Calculated properties

Compound & Space group & System & Theory & Remark & Result \\
\hline
wurtzite ZnO & P63mc & Li on Zn's site, in its lowest form at each charge & DD-r2SCAN & not checked against measurements & relaxation volume (charge 0) -3.8 Å³ \\
ferroelectric orthorhombic hafnium dioxide & - & H interstitial (H(i)), in the most stable geometry along its diffusion pathway & r2SCAN meta-GGA & a rival form or path lies close; not checked against measurements & relaxation volume (charge +1, Fermi level at the valence band top) 1.7 Å³; relaxation volume (charge +1, Fermi level at the conduction band bottom) 3.4 Å³ \\